crystal  space group  system  theory  remark  result
Hg6S2TeSe3  P1  -  Stillinger-Weber (force field)  -  polycrystalline shear modulus in the Voigt-Reuss-Hill approximation 19.49 GPa; VRH-averaged elastic modulus E 52.27 GPa; maximum zone-centre phonon frequency ω_max of the modelled cell 337.7 cm^-1; ΔE_mix vs. Cmc21 Hg3SSe2 and Cmc21 Hg3STe2 2.837 meV per atom; Poisson's ratio (Voigt–Reuss–Hill average) 0.341; polycrystalline longitudinal sound velocity 3.160 km/s
Zn4BeMgTe6  P3m1  -  DFT-HSE06  -  computed direct gap Eg,dir 2.462 eV
NiRu3Mo2  P-6m2  +6.75% shear strain between [11-20] and [1-100]  SevenNet-l3i5 (machine-learned potential)  -  E(ε) − E(0) 7.297 meV per atom; tangential stress 2.448 GPa
InZnLuY  I-4m2  -  LDA (VWN)  -  density of states within about 0.4 eV of the Fermi energy 0.670 states/eV per atom
W2Si  I4/mcm  -  DFT-r2SCAN  -  ΔEf -0.14 eV/atom
LiCsSe  P4/nmm  -  DFT-PBEsol  -  computed energy band gap 2.39 eV
AlCu2AgS4  I-42m  -  BEEF-vdW  -  volume per atom 20.1 Å³ per atom
ZnIn5  Cmmm  -  DFT-HSE06  -  density of states within about 0.2 eV of the Fermi energy 0.407 states/eV per atom
Al2InBN4  P-42m  -  SCAN  -  volume per atom 10.2 Å³ per atom
Sb2Se2Te  R-3m  -1% uniaxial strain along [0001]  mTASK  -  computed direct gap Eg,dir 0.718 eV
Li4K2AsSb  Pmm2  -  PBEsol+D3(BJ)  -  volume per atom 22.8 Å³ per atom
Lu3LaS8  P1  -  DSH  -  computed energy band gap 3.18 eV
CsKAg2ZrS4  P2  -  MACE-MPA-0 (machine-learned potential)  -  maximum zone-centre phonon frequency ω_max of the modelled cell 347.4 cm^-1
GaSc2YN4  Pm  -  DFT-PBEsol  -  εs 17.8
HgCd3S3Se  R3m  -  MS-B86bl  -  directional harmonic mean hole mass ⟨1/mh*⟩⁻¹ 0.270 m₀
In3RhIrTi3  P-6  -  DFT-PBEsol  -  ΔEf -0.53 eV/atom
SnPbTeSe  P21/m  +1.2% shear strain between [100] and [010]  HISS+SOC  -  computed direct gap Eg,dir 0.628 eV; E(ε) − E(0) 0.351 meV per atom; tangential stress 0.302 GPa
PbCaK2Br6  R3  -  DFT-r2SCAN  -  volume per atom 36.7 Å³ per atom
MgHg2SSe2  P3m1  -  DFT-PBEsol  -  lowest q = 0 optical phonon frequency ν_opt (minus sign if imaginary) 17.88 cm^-1
ordered Hf0.5Zr0.5O2  P21/m  -  DFT-r2SCAN  -  computed energy band gap 5.01 eV
CaAlSnH  P3m1  -  DFT (LDA)  without LO-TO splitting  highest Γ-point phonon frequency 1319 cm^-1
Sn2Sc  Cmcm  -  r2SCAN+D3(BJ)  -  ΔEf -0.54 eV/atom
ordered CGe0.5Si4.5  P3m1  -  DFT-HSE06  -  computed energy band gap 0.00 eV
STe2  Fmmm  -  DFT (LDA)  doubtful  density of states within about 0.4 eV of the Fermi energy 0.471 states/eV per atom
Sn2Pb2S3Se  Pm  -  SOGGA  -  volume per atom 24.9 Å³ per atom
Rb2ZrClI4Br  I4mm  -  DFT-HSE06  doubtful: the cell and its end members may not have kept one structure  ΔE_mix vs. I4mm Rb2ZrClBr5 and I4mm Rb2ZrClI5 -1.880 meV per atom
ordered Sc0.5Al0.5N  P3m1  -1.6% biaxial strain in the (0001) plane  DFT-r2SCAN  without LO-TO splitting  highest Γ-point phonon frequency 788 cm^-1
PtIrW2  I4/mmm  -  vdW-DF-cx  -  ΔEf -0.25 eV/atom
FeF4  Cmmm  -0.75% uniaxial strain along [100]  PBEsol+SOC  not the ground state  highest spin moment of any atom 3.162 Bohr magnetons; largest absolute orbital contribution to an atom's magnetic moment 0.005 Bohr magnetons
Sr4SbTe2Cl  I4/mmm  +2.4% biaxial strain in the (100) plane  TM  -  volume per atom 36.9 Å³ per atom
La2YScO6  P-6m2  -  DFT-r2SCAN  -  volume per atom 19.7 Å³ per atom
PtRbO6Cl  P312  +1% uniaxial strain along [0001], other dimensions held  DFT-r2SCAN  -  mean nearest-neighbour (NN) spacing 1.871 Å; shortest Pt–neighbor distance in the first coordination shell 1.986 Å; d_max from Pt to its first coordination shell 1.986 Å